Simulation summary

- Mg2AsI6Br [C2/m]: r2SCAN with independent particles and HSE06's gap, at 589 nm Δn at 589 nm (for hν < direct E_g) 0.225, real part of the refractive index at 589 nm (provided the direct gap exceeds the photon energy) 2.37
- stannite-type CZGS: Boltzmann equation in r2SCAN r2SCAN BTE coherent share of κ_lat at room temperature 1.78 %, ratio of largest to smallest principal lattice thermal conductivity at room temperature from the phonon Boltzmann equation at the r²SCAN level 1.15, smallest eigenvalue of the κ_L tensor at room temperature (r2SCAN-BTE) 8.39 W m-1 K-1, r2SCAN BTE mode-averaged phonon linewidth normalized by frequency at room temperature 2.40 %, r2SCAN direction-averaged lattice thermal conductivity κ_L at room temperature 9.2 W m-1 K-1
- Ac2MgO4 [I4/mmm]: HSE06 theoretical bandgap 3.9 eV
- lithium fluoroborate (LiBF4) [Cmcm]: HSE06 theoretical bandgap 11.5 eV